{"compound": "pseudomorphic Al0.25Ga0.75N on GaN(0001)", "system": "Ga atom (bonded to 3 N at 1.96 to 2.00 Å; 1.9 Å from the defect's centre; 6.1 Å into the Al0.25Ga0.75N from the interface at the N face (000-1) of GaN) at an N vacancy (charge 0; spin moment 1 μB; 6.1 Å into the Al0.25Ga0.75N from the interface at the Ga face (0001) of GaN) in a stack", "method": "PBEsol ΔSCF on HSE06 geometries", "remark": "atoms' shifts narrowly missed their lab check; one small model of the interface; the alloy is an ordered stand-in; includes this model's interface dipole", "ΔE_init(Ga 2p) relative to the mean binding energy inside defect-free GaN [eV]": 0.33, "Ga 2p core-level shift due to final-state screening, measured from the interior average of the GaN with the defect absent [eV]": -0.53}